DFT results

Within r2SCAN+rVV10 with PBEsol's Born charges and ε∞, rutile TiO2 with 2 La for Ti and 1 O vacancy in 8 formula units (lowest arrangement found, (110) film at +2% biaxial strain, space group P1, the ideal rutile cell's axes a ≤ b, single domain at 0 K and fixed strain) (remark: this method missed its lab check; the rutile cell is partly reconstructed; for one orientation of the dopants; undoped rutile TiO2 comes out much too soft) is found to have a large-signal out-of-plane permittivity over ±1 MV/cm of 14.0, an induced out-of-plane polarisation at a field of 1 MV/cm of 1.15 μC/cm2 and an out-of-plane energy storage density at 1 MV/cm of 0.58 J/cm³.
Interstitial Ru in diamond cubic Si (Fd-3m) (charge 0, spin 1, about Td symmetry, nucleus: Ru with 10 Si at 2.43 to 2.74 Å, part of the defect and with the most spin) was studied in HSE (remark: transition-metal guests' couplings missed their lab check; the orbital term is left out, and may be large), where its principal ¹⁰¹Ru hyperfine coupling constant of smallest magnitude equals 53.7 MHz, its ¹⁰¹Ru A-tensor eigenvalue with the second-largest absolute value equals 53.7 MHz, its A(¹⁰¹Ru) principal component of largest magnitude equals 53.7 MHz and its core-polarization part of the isotropic ¹⁰¹Ru hyperfine coupling equals 14.3 MHz.